DFT results

rev-vdW-DF2 gives Cl loss from MoO₂Cl₂* to give MoO₂Cl* and Cl* on the Si-terminated (112) facet of tetragonal-phase MoSi₂ already carrying 12.1 O adatoms per nm² (slab cell with a surface area of 1.24 nm²) (remark: this method missed its lab check on clean surfaces' barriers; the surface itself rearranges; an adsorbed state may be short-lived; it may split as it lands; the layer has a lower arrangement that the search missed; the saddle has no imaginary mode on a rigid slab; the layer rearranges into a higher form than its reference, and a lower one may exist; may include a further rebuilding of the surface; DFT didn't follow the whole path) a barrier height from the adsorbed reactant to the transition state of 2.52 eV.
r²SCAN+rVV10 predicts that an S atom (bonded to 2 Si of the surface) of adsorbed atomic S on Si(100)-(2×1):Cl with Cl–Si–Si–Cl dimers (adsorbed at a surface density of 0.85 × 10¹⁴ per cm²) (remark: a bond of the surface opens) has a distance from adsorbate S to the bonded surface Si atom of 2.13 Å and a vertical distance above the highest heavy atom of the adsorbate-free surface of -0.6 Å.
optB88-vdW//r²SCAN+rVV10 predicts that the reaction Hf(NMe2)4 → HfC8H24N4(H)* (in which the surface's O-H bond parts, with what it took from the surface in brackets; Hf(NMe2)4 = tetrakis(dimethylamido)hafnium) at a full inhibitor layer of ethanethiol (bound by EtSH + OH* → C2H5S* + H2O; 3.3 per nm²), less one molecule per cell, on amorphous HfO2 with 6.7 OH per nm² (1.19 nm² cell) (remark: not checked against measurements; one patch of a glass that a learned potential made) has an energy of the adsorbed products relative to the separated reactants of -2.17 eV.
r²SCAN ΔSCF on r²SCAN+rVV10 geometries predicts that a C atom (in C12H31MoN4; bonded to 3 H and C; C-C 1.53 Å; one of 3 alike) of the adsorbed product of the step O-H* + Mo(NtBu)2(NMe2)2 → O-Mo(NtBu)(NHtBu)(NMe2)2* on α-cristobalite SiO2(101) with 4.9 single silanols per nm² (coverage 0.61 per nm²) (remark: its lab check passed, but had no case like this; the product may have lower forms) has a C 1s binding energy (referenced to the vacuum level of the adsorbate-free surface, calibrated to one measured line) of 289.99 eV.
r²SCAN+rVV10 gives a free-standing (110) film of 8 cation layers cut from polar orthorhombic (Pca21) Hf0.5Zr0.5O2 (polar axis c, Hf and Zr in alternate planes, at -1.5% biaxial strain, bare) (remark: the same calculation in HSE06 missed its lab check; the k-mesh can miss a band edge) a bulk-referenced ionization potential (average of the two surfaces) of 6.16 eV.
DFT (r2SCAN) gives a Ga atom (with a share of the trapped electrons; neighbours O at 1.86, 1.90 and 1.91 Å; nearest metal In at 2.60 Å; 3.02 Å from the defect) at an O vacancy holding one H (charge -1; as H on metal; the missing O was bonded to 1 In, 1 Ga and 1 Zn; nearest metals Ga at 1.7 Å, In at 2.1 Å, Zn at 2.5 Å, Ga at 2.9 Å and Ga at 3.1 Å) in amorphous In-Ga-Zn-O (In:Ga:Zn = 1:2:1) (remark: a learned potential made the glass; it may ionize in a larger cell; metals trap two of the electrons, and in HSE06 such forms are almost never as stable as charge +1) a Δn_s in the atomic sphere relative to the same atom without the defect of 0.10.
rev-vdW-DF2 predicts that the cyclo[C(CHCH₃)CHCHCHCH] surface species on iridium (211) has a d(C_ads–Ir_surf), shortest of 2.11 Å and a longest carbon-carbon bond length in the adsorbate of 1.51 Å.
hybrid DFT (HSE06) predicts that interstitial silicon (Siᵢ) in 4H-carborundum (4H polytype, charge -1, spin 1/2, about C1 symmetry, nucleus: C with 4 Si at 1.79 to 1.94 Å, 1.85 Å from the atom with the most spin) (remark: this charge is never the stable one) has a carbon-13 contact hyperfine coupling of 16.8 MHz, a dipolar ¹³C hyperfine coupling constant T (A∥ = a_iso + 2T) of 3.71 MHz, a local spin population from Voronoi analysis of 0.035 electrons, a s contribution to the site's PAW-sphere spin magnetisation of 0.003 electrons and a PAW-sphere p spin population of the atom of 0.014 electrons.
ωB97M-V/C-PCM//B3LYP-D4 predicts that aqueous-phase scission of the silicon–oxygen bond in Si(OSiH₃)₃-OH (a molecular model for SiO₂) by HCl (3 additional explicit water molecules, 1 M preassociated etchant, direct pathway without adduct formation) (remark: this method missed its lab check; the change with temperature is unreliable) has a log10 of the Eyring rate constant per bond (s⁻¹) at 80 °C and 1 M preassociated etchant of 0.3.
ωB97X-D3(BJ) gives gaseous FeCpMe(CO)⁻ (doublet, anion of: carbonyl(cyclopentadienyl)(methyl)iron) a zero point energy (ZPE) of 3.448 eV.
PBEsol ΔSCF on r²SCAN+rVV10 geometries gives a Mo atom (in ClMoO2; bonded to 2 O and Cl, and to Al of the surface) of the adsorbed product of the step MoO2Cl2 → MoO2Cl* + Cl* on clean Al(111) (adsorbed at a surface density of 0.91 × 10¹⁴ per cm²) (remark: its lab check passed, but had no case like this; not fully relaxed in its magnetic state; its calibration, in a metal, may not carry over; the product may have lower forms; less sure for a transition metal in a compound) a Mo 3d5/2 core-level binding energy relative to E_F (calibrated against one experimental peak) of 228.73 eV.
r²SCAN+rVV10 gives SbCl3 adsorbed on bare Cu(111) (coverage 1.14 per nm², intact) (remark: this method missed its lab check; at best metastable, as a reacted form is lower in r2SCAN+rVV10) an E_ad (negative values indicate attraction to the surface) of -1.04 eV.